| crystal | case | functional | remark | adsorption energy, negative when adsorption is favourable [eV] | adsorption energy using one-half the total energy of free N2 as the zero [eV] |
|---|---|---|---|---|---|
| atomic N adsorbed on fluorinated rutile TiO2(110), with 5.2 terminal F and 5.2 bridging F per nm² | coverage 0.87 per nm² | rev-vdW-DF2//r2SCAN+rVV10 | not checked against measurements; depends on the slab's thickness; the surface is metastable, as it has a lower form | -0.58 | 4.57 |